Calculated properties

According to PBEsol+DMFT, a neutral Co vacancy (V_{Co}) in cubic Co3Si [Pm-3m] (32-atom supercell) has a maximum long-time d-shell magnetic moment in the paramagnetic phase of 0.647 μ_B and a largest instantaneous d-electron local moment of 1.549 μ_B. According to PBEsol+DMFT, a (311)-oriented surface of Pd (3.5-Å-thick slab) has a maximum long-time d-shell magnetic moment in the paramagnetic phase of 0.157 μ_B, a largest instantaneous d-electron local moment of 0.732 μ_B and a quasiparticle mass enhancement of 1.353. According to PBEsol+DMFT, TaCo2Al [Fm-3m] has a maximum long-time d-shell magnetic moment in the paramagnetic phase of 0.496 μ_B and a largest instantaneous d-electron local moment of 1.457 μ_B. According to PBEsol+DMFT, Cu incorporated on the Ga sublattice (Cu_{Ga}) in rhombohedral MnGa4 [R-3m] (1 in every 24 substituted) has a maximum long-time d-shell magnetic moment in the paramagnetic phase of 0.548 μ_B and a largest instantaneous d-electron local moment of 1.970 μ_B. At the PBEsol+DMFT level, hexagonal MgMnZn4Se6 [P-6] shows a maximum long-time d-shell magnetic moment in the paramagnetic phase of 4.805 μ_B and a largest instantaneous d-electron local moment of 4.825 μ_B. At the PBEsol+DMFT level, monoclinic CaCr2Se4 [P2/m] shows a maximum long-time d-shell magnetic moment in the paramagnetic phase of 3.262 μ_B and a largest instantaneous d-electron local moment of 3.464 μ_B. At the PBEsol+DMFT level, tetragonal Cs3NaLa2Ru2O12 [P-4m2] shows a maximum long-time d-shell magnetic moment in the paramagnetic phase of 0.525 μ_B, a largest instantaneous d-electron local moment of 1.764 μ_B and a quasiparticle mass enhancement of 1.276. According to PBEsol+DMFT, ScPdNiGa [F-43m] has a maximum long-time d-shell magnetic moment in the paramagnetic phase of 0.098 μ_B, a largest instantaneous d-electron local moment of 1.001 μ_B and a quasiparticle mass enhancement of 1.193. At the PBEsol+DMFT level, Nb6CuAs2 [P-62m] shows a maximum long-time d-shell magnetic moment in the paramagnetic phase of 0.164 μ_B, a largest instantaneous d-electron local moment of 1.748 μ_B and a quasiparticle mass enhancement of 1.129. According to PBEsol+DMFT, orthorhombic TiTaRu2 [Cmmm] has a maximum long-time d-shell magnetic moment in the paramagnetic phase of 0.107 μ_B and a largest instantaneous d-electron local moment of 1.565 μ_B. According to PBEsol+DMFT, Mo2C [R-3m] has a maximum long-time d-shell magnetic moment in the paramagnetic phase of 0.086 μ_B, a largest instantaneous d-electron local moment of 1.746 μ_B and a quasiparticle mass enhancement of 1.099. According to PBEsol+DMFT, a neutral vanadium vacancy (Vac_{V}) (site 1 of 3) in monoclinic MoV3Se8 [Pm] (24-atom supercell) has a maximum long-time d-shell magnetic moment in the paramagnetic phase of 0.432 μ_B and a largest instantaneous d-electron local moment of 1.854 μ_B.